Crystal; System; Theory; Remark; Result
gaseous SiF(NH2); name: amidofluorosilicon; PBE0-D3(BJ)//ωB97X-D3(BJ); "not checked against measurements; the ion is at best metastable"; "adiabatic electron affinity -0.18 eV; anion vertical detachment energy 0.62 eV"
gaseous BEt2Cl; name: chlorodiethylborane; r2SCAN-D4//ωB97X-D3(BJ); "not checked against measurements; the ion is at best metastable"; "adiabatic electron affinity -0.16 eV; anion vertical detachment energy 0.70 eV"
gaseous Ni(CO)2(NCMe); name: (acetonitrile)dicarbonylnickel; r2SCAN-D4//ωB97X-D3(BJ); not checked against measurements; "adiabatic electron affinity 0.62 eV; anion vertical detachment energy 1.37 eV"
gaseous TeO2Cl; name: chlorodioxotellurium; B2GP-PLYP-D3(BJ)//ωB97X-D3(BJ); -; adiabatic electron affinity 4.62 eV
gaseous TiCp(OMe)2; name: (cyclopentadienyl)dimethoxotitanium; ωB97M-V//ωB97X-D3(BJ); "not checked against measurements; a ground state's spin is unsure; more diffuse functions might bind the anion more; the ion is at best metastable"; "adiabatic electron affinity -0.03 eV; anion vertical detachment energy 0.08 eV"
gaseous SO2Cl2; name: sulfuryl chloride; B2GP-PLYP-D3(BJ)//ωB97X-D3(BJ); -; adiabatic electron affinity 2.81 eV
gaseous TiCpF2; name: (cyclopentadienyl)difluorotitanium; B2GP-PLYP-D3(BJ)//ωB97X-D3(BJ); "not checked against measurements; a ground state's spin is unsure"; "adiabatic electron affinity 0.49 eV; anion vertical detachment energy 0.85 eV"
gaseous ZrCl(OMe)3; name: chlorotrimethoxozirconium; r2SCAN-D4//ωB97X-D3(BJ); "not checked against measurements; the ion is at best metastable; a dipole-bound anion wouldn't show in this basis"; adiabatic electron affinity 0.07 eV
gaseous IrO(OH)2; name: dihydroxooxoiridium; r2SCAN-D4//ωB97X-D3(BJ); "not checked against measurements; a ground state's spin is unsure"; "adiabatic electron affinity 1.52 eV; anion vertical detachment energy 2.66 eV"
gaseous MnOCl2; name: dichlorooxomanganese; CCSD(T)//ωB97X-D3(BJ); "not checked against measurements; a large triples correction; spin-contaminated"; adiabatic electron affinity 3.39 eV
gaseous ZrCl(OH)3; name: chlorotrihydroxozirconium; ωB97M-V//ωB97X-D3(BJ); "not checked against measurements; the ion is at best metastable; a dipole-bound anion wouldn't show in this basis"; adiabatic electron affinity -0.03 eV
gaseous FeF2(CO)2; name: dicarbonyldifluoroiron; ωB97M-V//ωB97X-D3(BJ); "not checked against measurements; a ground state's spin is unsure; spin-contaminated"; "adiabatic electron affinity 1.65 eV; anion vertical detachment energy 2.57 eV"
gaseous Ru(dmpd)2; name: bis(2,4-dimethylpentadienyl)ruthenium; B2GP-PLYP-D3(BJ)//ωB97X-D3(BJ); "not checked against measurements; the ion is at best metastable"; "adiabatic electron affinity (the anion is rearranged) -0.38 eV; anion vertical detachment energy (the anion is rearranged) 1.26 eV"
gaseous dmae; name: 2-dimethylaminoethoxyl radical; PBE0-D3(BJ)//ωB97X-D3(BJ); this method's mean absolute error is over its lab check's limit; adiabatic electron affinity 1.56 eV
gaseous SiHFClI; name: chlorofluoroiodosilane; r2SCAN-D4//ωB97X-D3(BJ); not checked against measurements; "adiabatic electron affinity 0.97 eV; anion vertical detachment energy 2.63 eV"
gaseous GaCl2(NHtBu); name: (tert-butylamido)dichlorogallium; ωB97M-V//ωB97X-D3(BJ); not checked against measurements; "adiabatic electron affinity 1.17 eV; anion vertical detachment energy 2.65 eV"
gaseous ZrCpCl2; name: dichloro(cyclopentadienyl)zirconium; PBE0-D3(BJ)//ωB97X-D3(BJ); "not checked against measurements; a ground state's spin is unsure"; "adiabatic electron affinity 0.97 eV; anion vertical detachment energy 1.21 eV"
gaseous Ge(OEt)4; name: tetraethoxygermane; r2SCAN-D4//ωB97X-D3(BJ); "not checked against measurements; the ion is at best metastable"; "adiabatic electron affinity 0.18 eV; anion vertical detachment energy 1.96 eV"
gaseous CF3OCH3; name: methyl trifluoromethyl ether; PBE0-D3(BJ)//ωB97X-D3(BJ); not checked against measurements; "adiabatic electron affinity (the anion is in loosely held pieces) 0.49 eV; anion vertical detachment energy (the anion is in loosely held pieces) 5.02 eV"
gaseous GaMe2(OAc); name: (acetato)dimethylgallium; B2GP-PLYP-D3(BJ)//ωB97X-D3(BJ); "not checked against measurements; the ion is at best metastable"; "adiabatic electron affinity (the anion is rearranged) -0.19 eV; anion vertical detachment energy (the anion is rearranged) 1.70 eV"
gaseous CH3CHNHCH(CH3)CH2CH3; -; ωB97M-V//ωB97X-D3(BJ); "not checked against measurements; the ion is at best metastable"; adiabatic electron affinity -0.34 eV
gaseous CF3SO2; -; ωB97M-V//ωB97X-D3(BJ); not checked against measurements; adiabatic electron affinity 3.48 eV
gaseous SiMe2; name: dimethylsilicon; r2SCAN-D4//ωB97X-D3(BJ); this method's mean absolute error is over its lab check's limit; adiabatic electron affinity 0.66 eV
gaseous ZrHCl2; name: dichlorohydridozirconium; ωB97M-V//ωB97X-D3(BJ); "not checked against measurements; a ground state's spin is unsure"; "adiabatic electron affinity 1.30 eV; anion vertical detachment energy 1.46 eV"
gaseous SnMe3(NHMe); name: trimethyl(methylamido)tin; B2GP-PLYP-D3(BJ)//ωB97X-D3(BJ); "not checked against measurements; the ion is at best metastable"; "adiabatic electron affinity -0.58 eV; anion vertical detachment energy 0.76 eV"
gaseous GeH3(OSiMe3); name: (trimethylsiloxy)germane; ωB97M-V//ωB97X-D3(BJ); "not checked against measurements; the ion is at best metastable"; "adiabatic electron affinity -0.49 eV; anion vertical detachment energy 1.55 eV"
gaseous F2; name: fluorine; r2SCAN-D4//ωB97X-D3(BJ); not checked against measurements; "adiabatic electron affinity (the anion is much stretched) 3.55 eV; anion vertical detachment energy (the anion is much stretched) 4.87 eV"
gaseous ZnEt(NHMe); name: ethyl(methylamido)zinc; B2GP-PLYP-D3(BJ)//ωB97X-D3(BJ); "not checked against measurements; the ion is at best metastable"; "adiabatic electron affinity -0.40 eV; anion vertical detachment energy 0.36 eV"
gaseous C2F6; name: hexafluoroethane; B2GP-PLYP-D3(BJ)//ωB97X-D3(BJ); "not checked against measurements; the ion is at best metastable"; "adiabatic electron affinity (the anion is much stretched) -0.91 eV; anion vertical detachment energy (the anion is much stretched) 2.70 eV"
gaseous NiCl; name: nickel monochloride; CCSD(T)//ωB97X-D3(BJ); "not checked against measurements; a ground state's spin is unsure"; adiabatic electron affinity 1.40 eV
gaseous TaF4(C2H4); name: (ethylene)tetrafluorotantalum; ωB97M-V//ωB97X-D3(BJ); not checked against measurements; adiabatic electron affinity 2.69 eV
gaseous Si(nBu)F3; name: butyltrifluorosilane; B2GP-PLYP-D3(BJ)//ωB97X-D3(BJ); "the ion is at best metastable; a dipole-bound anion wouldn't show in this basis"; adiabatic electron affinity -1.00 eV